{"compound": "tetragonal Zr5Te4(100)/orthorhombic GeSe(001) junction", "method": "r²SCAN+rVV10", "remark": "this method failed a lab check: work of separation", "interfacial work of separation [J/m2]": 0.82}
{"compound": "Ga(010) on TaN-ended TaN(10−11) (tungsten carbide structure)", "method": "r²SCAN+rVV10", "interfacial work of separation [J/m2]": 2.40, "work of adhesion (lesser of the work of separation and twice the metal surface energy) [J/m2]": 2.40, "equilibrium interfacial distance d_0 [Å]": 1.95}
{"compound": "X1-La2SiO5(010)/cubic TaC(100) junction", "method": "r²SCAN+rVV10", "remark": "an idealized interface; this method failed its lab check", "relaxed-ion A/C of the interface [m²/F]": 0.3, "interface contribution to EOT (relaxed ions) [Å]": 0.1}
{"compound": "orthorhombic CaTi2O4(001)/rhombohedral RbErO2(0001) junction", "method": "r²SCAN+rVV10", "remark": "this method failed a lab check: work of separation", "interfacial work of separation [J/m2]": 0.26}
{"compound": "film of Er on In2AsP(001)", "method": "DFT (r2SCAN)", "interfacial energy [J/m2]": -2.70}
{"compound": "film of MoNi3 on AlN(10-10)", "method": "r²SCAN with HSE06 band edges", "remark": "this method failed its lab check", "E_c − E_F at the interface [eV]": 2.87, "E_F − E_v at the interface [eV]": 2.74}
{"compound": "AlP0.5625Sb0.4375/CdS on InP(110)", "method": "HSE06 with spin–orbit coupling", "VBM of AlP0.5625Sb0.4375 relative to CdS [eV]": 1.474, "theoretical E_g(AlP0.5625Sb0.4375) [eV]": 1.389, "theoretical E_g(CdS) [eV]": 2.087}
{"compound": "film of Au on InGaP2(001)", "method": "r²SCAN with HSE06 band edges", "remark": "this method failed a lab check: a barrier's change between two contacts on one III–V crystal; this method failed a lab check: a barrier's change between two nitrides or other such compounds on Si or Ge", "E_c − E_F at the interface [eV]": 0.98, "E_F − E_v at the interface [eV]": 0.75}
{"compound": "P42/mnm SnO2(110) on I-42m Cu2CdSnTe4(101)", "method": "r²SCAN+rVV10", "interfacial work of separation [J/m2]": 1.09, "minimum interfacial distance [Å]": 2.00, "interfacial dipole [eV]": 1.06}
{"compound": "C15 NdPt2(110)/rhombohedral ZnSnO3(11-20) junction", "method": "r²SCAN+rVV10", "minimum interfacial distance [Å]": 2.26, "interfacial dipole [eV]": -1.57}
{"compound": "tetragonal CrO2(110)/hexagonal InN(11-20) junction", "method": "r²SCAN+rVV10", "minimum interfacial distance [Å]": 2.20, "interfacial dipole [eV]": 0.93}
{"compound": "tetragonal TaO2(110)/tetragonal Sr2ZnN2(001) junction", "method": "r²SCAN+rVV10", "remark": "this method failed a lab check: work of separation", "interfacial work of separation [J/m2]": 0.86}
{"compound": "largely disordered Tc3Zr on top of a-Al2O3, interfacial oxygen 7 nm⁻²", "method": "r²SCAN with HSE06 band edges", "remark": "a learned potential made the glass; doubtful", "E_F − E_v at the interface [eV]": 3.642}
{"compound": "amorphous Mg0.7Hf0.3O1.3 on monolayer WS2", "method": "r²SCAN with hybrid band edges", "remark": "a learned potential made the glass; this method failed its lab check", "electron tunneling barrier [eV]": 2.588, "hole tunneling barrier [eV]": 1.318}
{"compound": "Fm-3m HfO2(110) on P-4m2 AlInP2(100) [zincblende (110)]", "method": "r²SCAN+rVV10 with HSE06 band edges", "VBM of HfO2 relative to AlInP2 [eV]": -3.18, "CBM of HfO2 relative to AlInP2 [eV]": 0.07}
{"compound": "film of YSi on InAlAs2(110)", "method": "r²SCAN with HSE06 band edges", "remark": "this method failed a lab check: a barrier's change between two contacts on one III–V crystal; this method failed a lab check: a barrier's change between two nitrides or other such compounds on Si or Ge", "E_c − E_F at the interface [eV]": 0.30, "E_F − E_v at the interface [eV]": 1.06}
{"compound": "Fm-3m ErAs(100) on F-43m SiC(110)", "method": "r²SCAN+rVV10 with HSE06 band edges", "remark": "this method failed a lab check: a barrier's change between two metals on one substrate; 4f levels left out", "E_c − E_F at the interface [eV]": 0.59, "E_F − E_v at the interface [eV]": 1.63}
{"compound": "film of Hf on N-terminated diamond(111)", "method": "r²SCAN with HSE06 band edges", "remark": "this method failed its lab check", "E_c − E_F at the interface [eV]": 3.30, "E_F − E_v at the interface [eV]": 2.00}
{"compound": "film of TiH2 on 6H-SiC(000-1)", "method": "DFT (r2SCAN)", "interfacial energy [J/m2]": 0.67}
{"compound": "AlAs/AlAs0.6875Sb0.3125 on GaAs0.9375Sb0.0625(001)", "method": "HSE06 with spin–orbit coupling", "CBM of AlAs0.6875Sb0.3125 relative to AlAs [eV]": -0.016, "VBM of AlAs relative to AlAs0.6875Sb0.3125 [eV]": -0.600, "theoretical E_g(AlAs) [eV]": 1.971, "theoretical E_g(AlAs0.6875Sb0.3125) [eV]": 1.354}
{"compound": "tetragonal CdZnTe2(100) [zincblende (110)]/cubic InSb(110) junction", "method": "r²SCAN+rVV10", "interfacial work of separation [J/m2]": 0.93, "minimum distance across the interface [Å]": 2.62, "interfacial dipole [eV]": 0.18}
{"compound": "cubic InSb(100)/trigonal Te(10-10)", "method": "r²SCAN+rVV10 with HSE06 band edges", "VBM of InSb relative to Te [eV]": 0.35, "CBM of InSb relative to Te [eV]": 0.02}
{"compound": "crystalline HfAlC2 on top of a-HfO2, interfacial oxygen 7 nm⁻²", "method": "DFT (r2SCAN)", "remark": "a learned potential made the glass; this method failed its lab check", "Φ_m,eff [eV]": 4.680}
{"compound": "NiAl(110) on a LaScO3(100) (orthorhombic perovskite structure) substrate", "method": "r²SCAN+rVV10", "remark": "this method failed a lab check: a work of adhesion's change between two substrates", "interfacial work of separation [J/m2]": 1.54, "work of adhesion (lesser of the work of separation and twice the metal surface energy) [J/m2]": 1.54, "contact angle [deg]": 103}
{"compound": "WTeSe/BiOBr vdW heterojunction", "method": "r²SCAN+rVV10 with HSE06 band edges", "CBM of WTeSe relative to BiOBr [eV]": 0.931}
{"compound": "trigonal CaCd2P2(10-11) covered by cubic YPt3(100)", "method": "r²SCAN+rVV10 with HSE06 band edges", "remark": "this method failed a lab check: a barrier's change between two metals on one substrate", "E_c − E_F at the interface [eV]": 0.88, "E_F − E_v at the interface [eV]": 0.74}
{"compound": "cubic InP(110)/tetragonal InGaP2(112) [zincblende (110)], coincidence cell 2", "method": "hybrid DFT (HSE06)", "remark": "not checked against measurements", "VBM of InP relative to InGaP2 [eV]": 0.04, "CBM of InP relative to InGaP2 [eV]": -0.36}
{"compound": "Ta3Fe on top of a-Al2O3", "method": "r²SCAN with HSE06 band edges", "remark": "a learned potential made the glass; doubtful", "E_F − E_v at the interface [eV]": 4.355}
{"compound": "cubic ZrO2(111)/tetragonal CdAs2(100)", "method": "r²SCAN+rVV10 with HSE06 band edges", "VBM of ZrO2 relative to CdAs2 [eV]": -3.61, "CBM of ZrO2 relative to CdAs2 [eV]": 0.47}
{"compound": "InAs/InAsP (P content 56.25%) interface (substrate: GaSb(001))", "method": "HSE06 with spin–orbit coupling", "CBM of InAs0.4375P0.5625 relative to InAs [eV]": 0.259, "VBM of InAs relative to InAs0.4375P0.5625 [eV]": 0.124, "theoretical E_g(InAs) [eV]": 0.263, "theoretical E_g(InAs0.4375P0.5625) [eV]": 0.645}
{"compound": "Immm Ti3B4(001) on R3m InSe(0001)", "method": "r²SCAN+rVV10", "remark": "this method failed a lab check: work of separation", "interfacial work of separation [J/m2]": 1.64}
{"compound": "cubic CsCl(110)/orthorhombic SrZnO2(001) junction", "method": "r²SCAN+rVV10", "interfacial work of separation [J/m2]": 0.91, "minimum interfacial distance [Å]": 2.65, "interfacial dipole [eV]": -1.50}